Simulation summary

Compound  Symmetry  Functional  r2SCAN electron-phonon coupling constant λ at a doping of 0.05 holes per atom  Logarithmic average frequency of the Eliashberg function α²F(ω) from r2SCAN with 0.05 doped holes per atom [meV]  Anisotropic T_c at a doping of 0.05 holes per atom (r2SCAN) [K]  r2SCAN-calculated critical temperature for superconductivity at a hole doping level of 0.05 per atom [K]
CaMg2As2  P-3m1  DFT (r2SCAN)  0.151  18.2  0.0  0.0
AlGeTe  R-3m  DFT (r2SCAN)  0.603  10.0  2.5  2.3
Cu2HgSiSe2S2  C2  DFT (r2SCAN)  0.253  12.3  0.0  0.0
PrNaTe2  Fd-3m  DFT (r2SCAN)  0.17  9.2  0.0  0.0
SnHgCu2Te3S  Cm  DFT (r2SCAN)  0.171  8.2  0.0  0.0
GeO  P212121  DFT (r2SCAN)  0.598  10.7  2.1  2.1
Ag3AsSe4  Pmn21  DFT (r2SCAN)  0.308  8.1  0.0  0.0
zincblende GaAs  -  DFT (r2SCAN)  0.218  17.8  0.0  0.0
HgAg2GeTe3Se  Cm  DFT (r2SCAN)  0.404  4.6  0.2  0.2
Ag2Se  Pnma  DFT (r2SCAN)  0.283  7.5  0.0  0.0
Hg4CdSe5  I-4m2  DFT (r2SCAN)  0.136  5.5  0.0  0.0
CuDyBaTe3  Cmcm  DFT (r2SCAN)  0.152  7.8  0.0  0.0
BaAs2  Pc  DFT (r2SCAN)  1.126  8.3  8.8  8.1
BeLiAs  P4/nmm  DFT (r2SCAN)  0.434  26.0  1.6  1.5
PdK2As2  Cmcm  DFT (r2SCAN)  0.40  6.6  0.5  0.3
Cu2CdSiTe2Se2  Fmm2  DFT (r2SCAN)  0.201  9.9  0.0  0.0
CuSCN  P63mc  DFT (r2SCAN)  0.097  14.1  0.0  0.0
Sn2CdBeP4  I-4  DFT (r2SCAN)  0.235  19.6  0.0  0.0
SbSiTe3  R-3  DFT (r2SCAN)  0.19  8.4  0.0  0.0
InGeS  R-3m  DFT (r2SCAN)  0.373  13.1  1.4  0.3
Cu2SiTe3  Cc  DFT (r2SCAN)  0.146  10.8  0.0  0.0
CdHg2Te3  Cc  DFT (r2SCAN)  0.152  5.1  0.0  0.0
Ag3PSe4  Pmn21  DFT (r2SCAN)  0.365  8.5  0.2  0.2
GaHgSbTe  R3m  DFT (r2SCAN)  0.184  8.0  0.0  0.0
InGeSe  R-3m  DFT (r2SCAN)  0.43  12.1  2.2  0.7